Crystal & Symmetry & Functional & T$_c$ using a Morel–Anderson pseudopotential μ* of 0.10 [K] & T$_c$ using a Morel–Anderson pseudopotential μ* of 0.16 [K] \\
\hline
Sr3Pd7B2 & R-3m & r2SCAN meta-GGA & 0.00 & 0.00 \\
hexagonal Cu4 Ge2 Hf3 & No. 189 & PBEsol with spin–orbit coupling & 0.00 & 0.00 \\
ZrVP & Pnma & r2SCAN meta-GGA & 0.23 & 0.00 \\
tetragonal Ge2 Pd2 Sr1 & No. 139 & r2SCAN meta-GGA & 4.2 & 2.4 \\
orthorhombic Ga2 Sc1 & No. 74 & r2SCAN meta-GGA & 0.95 & 0.15 \\
Heusler Cu$_2$HfAl & - & PBEsol with spin–orbit coupling & 0.14 & 0.00 \\
rhombohedral O2 Ti3 & No. 167 & r2SCAN meta-GGA & 0.00 & 0.00 \\
NbNi6Al & P4/mmm & r2SCAN meta-GGA & 0.00 & 0.00 \\
hexagonal In2 Ni3 Sn1 & No. 191 & r2SCAN meta-GGA & 0.00 & 0.00 \\
trigonal Ge4 Rh1 & No. 152 & r2SCAN meta-GGA & 3.3 & 1.4 \\
tetragonal Ir2 Ta5 Ti1 & No. 115 & r2SCAN meta-GGA & 0.36 & 0.00 \\
hexagonal Pt2 Sn3 & No. 194 & PBEsol with spin–orbit coupling & 0.36 & 0.00 \\